Simulation summary

* amorphous SiO2 with 4.1 OH/nm², reaction [C4H9O3P]H* + HfCp2Me2 → [C4H9O3P]Hf(C5H5)2Me* + CH4 (HfCp2Me2 = bis(cyclopentadienyl)dimethylhafnium) at a full inhibitor layer of butylphosphonic acid (bound by BuPO3H2 + OH* → PC4H10O3* + H2O; 3.4 per nm²), less one molecule per cell,, cell footprint 1.45 nm², gas pressure set to 10 Pa: transition-state theory on rev-vdW-DF2//r²SCAN+rVV10 (remark: not checked against measurements; one patch of a glass that a learned potential made; the slab has a lower form; with estimated vibrations) base-10 logarithm of the per-site net rate in s⁻¹ at 150 °C, assuming no competing reactions -2.6, base-10 logarithm of the per-site net rate in s⁻¹ at 250 °C, assuming no competing reactions -2.5, base-10 logarithm of the per-site net rate in s⁻¹ at 350 °C, assuming no competing reactions -2.5
* TiN(111) with a full monolayer of O at the next-layer N lattice sites and 1/3 ML H bonded to O, reaction Mo(MeCp)(CO)2(NO) → Mo(MeCp)(CO)(NO)* + CO (Mo(MeCp)(CO)2(NO) = dicarbonyl(methylcyclopentadienyl)(nitrosyl)molybdenum), cell footprint 0.93 nm², gas pressure set to 10 Pa: transition-state theory on rev-vdW-DF2//r²SCAN+rVV10 (remark: this method missed its lab check on sticking probabilities; with estimated vibrations) base-10 logarithm of the per-site net rate in s⁻¹ at 150 °C, assuming no competing reactions -14.3, base-10 logarithm of the per-site net rate in s⁻¹ at 250 °C, assuming no competing reactions -11.9, base-10 logarithm of the per-site net rate in s⁻¹ at 350 °C, assuming no competing reactions -10.3, base-10 logarithm of the per-site net rate in s⁻¹ at 450 °C, assuming no competing reactions -9.1
* clean Pt(111), reaction MoOCl4 → MoOCl3* + Cl*, cell footprint 1.07 nm², gas pressure set to 10 Pa: transition-state theory on rev-vdW-DF2//r²SCAN+rVV10 (remark: this method missed its lab check on sticking probabilities; an upper limit; its electronic state is in doubt; no saddle was found) base-10 logarithm of the per-site net rate in s⁻¹ at 150 °C, assuming no competing reactions 4.2, base-10 logarithm of the per-site net rate in s⁻¹ at 250 °C, assuming no competing reactions 4.2, base-10 logarithm of the per-site net rate in s⁻¹ at 350 °C, assuming no competing reactions 3.1, base-10 logarithm of the per-site net rate in s⁻¹ at 450 °C, assuming no competing reactions 0.9
* amorphous HfO2 with 6.7 OH/nm², reaction O-H* + MoO2Cl2 → O-MoO2Cl* + HCl at a full inhibitor layer of (dimethylamino)trimethylsilane (bound by SiMe3(NMe2) + H* → SiC3H9* + C2H7N; 2.5 per nm²), cell footprint 1.19 nm², gas pressure set to 10 Pa: transition-state theory on r²SCAN+rVV10 (remark: not checked against measurements; an unconfirmed saddle; one patch of a glass that a learned potential made; with estimated vibrations) base-10 logarithm of the per-site net rate in s⁻¹ at 250 °C, assuming no competing reactions 2.2, base-10 logarithm of the per-site net rate in s⁻¹ at 400 °C, assuming no competing reactions 1.5, base-10 logarithm of the per-site net rate in s⁻¹ at 550 °C, assuming no competing reactions 1.2